RPBE gives the MnP-type NiSi (011) twin boundary with Cl in place of Si (1.51 solute atoms/nm²) (remark: not checked against measurements) a segregation energy from the same sort of site in bulk NiSi (negative if bound) at the most stable site of -0.32 eV.
r2SCAN-D4//ωB97X-D3(BJ) predicts that the gas-phase ion-pair formation e⁻ + Mo(O)Me → MoO⁺ + CH3⁻ + e⁻ (remark: not checked against measurements; a ground state's spin is unsure) has a thermodynamic threshold energy at 0 K of 10.50 eV.
r2SCAN+rVV10 gives the removal of one surface atom as H2O(g) on (111) surface of cubic bixbyite In2O3, initially clean, following adsorption of 6.8 HCl nm⁻² (1.78 nm^2 surface supercell) (remark: not checked against measurements; a rebuilt layer, which a real surface needn't reach; an upper bound) an E_rem, lowest value among the sites found, any ligands sourced from the surface of 0.85 eV.
B2GP-PLYP-D3(BJ)//ωB97X-D3(BJ) gives the gas-phase ion-pair formation e⁻ + Si(NHMe) → Si⁻ + NHMe⁺ (rearranged) + e⁻ (remark: not checked against measurements) a thermodynamic threshold energy at 0 K of 8.85 eV.
LAK on r2SCAN geometries gives an O atom (bonded to 1 In, 1 Ga and 1 Zn at 1.83 to 2.13 Å) (the higher in coupling of 2 such) in In-Ga-Zn oxide (amorphous, 2:2:1 metal atomic ratio) (defect-free quenched configuration #1) (remark: such values missed their lab check; a learned potential made the glass) a ¹⁷O quadrupolar coupling constant C_Q of 4.99 MHz.
DD-PBE0 on HSE06 geometries gives Al at the Si position neighboring C at the Si position (Al_Si–C_Si) in β-Si3N4 (charge 0, spin 1/2, about C1 symmetry, nucleus: C with 3 N at 1.35 to 1.41 Å, part of the defect, 2.58 Å from the atom with the most spin) a carbon-13 contact hyperfine coupling of 0.15 MHz, an anisotropic ¹³C HFC A_aniso (A∥ = A_iso + 2A_aniso) of 0.78 MHz and an atomic spin population (Voronoi partitioning) of -0.001 electrons.
PBEsol on HSE06 geometries gives a N-site vacancy neighboring a H interstitial (V_N–H_i) in sinoite (Si2N2O) (charge +1, spin 1/2, about C1 symmetry, nucleus: N with 3 Si at 1.70 to 1.73 Å, 3.17 Å from the atom with the most spin) (remark: this charge is never the stable one) an a_iso(¹⁴N) of 15.2 MHz, a ¹⁴N anisotropic hyperfine constant b (A∥ = a + 2b) of 2.69 MHz, a ¹⁴N quadrupole coupling constant e²qQ/h of -2.06 MHz and an atomic spin population (Voronoi partitioning) of 0.055 electrons.
transition-state theory on r2SCAN+rVV10 predicts that the reaction O-H* + Zr(NMe2)4 → O-Zr(NMe2)3* + HNMe2 (Zr(NMe2)4 = tetrakis(dimethylamido)zirconium) at a full inhibitor layer of (dimethylamino)trimethylsilane (bound by SiMe3(NMe2) + H* → SiC3H9* + C2H7N; 2.8 per nm²), less one molecule per cell, on a-SiO2 with an OH site density of 4.1 sites/nm² (1.45 nm² supercell, gas pressure 10 Pa) (remark: not checked against measurements; from a constrained structure, not a true saddle; one patch of a glass that a learned potential made; the slab has a lower form; with estimated vibrations) has an Arrhenius activation energy for reaction from the adsorbed state (250 °C) of 0.21 eV, a log10 of the frequency factor for reaction of the adsorbed molecule in s⁻¹ at 250 °C of 9.9, a log10 of the rate constant from the adsorbed state in s⁻¹ at 250 °C of 7.8, a log10(k_−1/s⁻¹) for the reverse step at 250 °C of 1.3 and a log10 of the reactive uptake coefficient at 250 °C of -4.8.
HISS + one-dimensional multiphonon theory with HSE06 coupling predicts that a Ga self-interstitial (Ga_i) in hexagonal GaN (μ_tot(q = +3) = 0 μB, μ_tot(q = +2) = 1 μB) (remark: from an extrapolated curve; near or past the s-wave limit, so it only shows fast capture; such values missed their lab check badly, and real capture can be far faster) has a direct multiphonon electron capture cross-section at 300 K, charge state +3 of 6.7e-14 cm².
PBEsol gives the band of the Si-F stretch of F bonded to Si (one mode per cell) on Si(111), with one F on each top Si atom (1.2 nm² cell) (remark: not checked against measurements; an idealized termination) an IR band intensity per simulation cell (electric field along the surface normal) of 220 km/mol.
ωB97M(2)//PBE0-D3(BJ) gives the gas-phase reaction ScPhCl2 → ScCl2 + Ph (remark: not checked against measurements) a BDE at 298 K of 337.8 kJ/mol.
r²SCAN predicts that an O atom (neighbours Ga at 1.83 Å (which has 3 O), Zn at 1.92 Å (4 O), In at 2.08 Å (5 O); 2.78 Å from the defect) at an O vacancy (charge +1; the missing O was bonded to 2 Ga and 1 Zn; nearest metals Ga at 1.6 Å, Zn at 1.7 Å, Ga at 2.1 Å, Zn at 3.6 Å and Zn at 3.6 Å) in InGaZnO4 quenched into the amorphous state at 3 K ps⁻¹ (remark: a learned potential made the glass; this form is never the stable one in HSE06) has a s-projected atomic spin population (PAW sphere) of 0.004 electrons and an atomic p spin population (PAW sphere) of 0.045 electrons.
r2SCAN-D4//ωB97X-D3(BJ) predicts that the gas-phase dissociative ionization e⁻ + GeBr2I → GeBrI⁺ + Br + 2 e⁻ (remark: not checked against measurements) has a thermodynamic threshold energy at 0 K of 10.91 eV.
r²SCAN gives an interstitial O2 molecule in amorphous In-Ga oxide (In:Ga = 1:2) (charge 0, as a triplet O2 molecule, with O bonded to no metal, and O bonded to no metal) (remark: a learned potential made the glass) a length of the O-O bond of 1.205 Å, a highest local vibrational mode frequency of the defect (harmonic, frozen host) of 1577 cm^-1 and an avg. Bader charge per atom of that O of -0.05 e.
PBEsol predicts that wurtzite AlN with Si on 6.25% of the cation sites and compensating vacancies on 2.08% of the cation sites ((0001) film at -1% biaxial strain, one quasi-random Al44Si3N48 cell, single domain) (remark: not checked against measurements) has a piezoelectric modulus e33 of 1.41 C/m2, a piezoelectric modulus e31 of -0.67 C/m2, a piezoelectric modulus e15 of -0.42 C/m2 and a substrate-clamped piezoelectric coefficient (e31,f) of -1.07 C/m2.
PBEsol ΔSCF on r2SCAN+rVV10 geometries predicts that a surface Hf atom (bonded to 6 O, and to N of the adsorbate; 1.3 Å below the adsorbate-free surface's top heavy atom) beside reacted trisilylamine (split into SiH3 (on O) and H6NSi2 (on Hf)) on clean monoclinic HfO2(-111) slab (adsorbed at an areal density of 0.76/nm²) (remark: its lab check passed, but had no case like this; its calibration, in a metal, may not carry over; other products may be lower; less sure for a transition metal in a compound) has a binding energy E_b of the hafnium 4f7/2 level with respect to the vacuum level of the surface without adsorbates (calibrated to one measured line) of 21.00 eV.